Computed values

CdHgSSe [P3m1], (11-20) surface, 4.2 Å film | LDA | ionization energy 6.1 eV
monoclinic VSnS₄ [C2/m, monoclinic], free-standing 2D crystal, 1L nanosheet | PBE+D3(BJ) | N(E) within ~0.2 eV of EF 0.440 states/eV per atom | spin polarization near the Fermi level 69.49 % | maximum site-projected spin moment 0.739 μ_B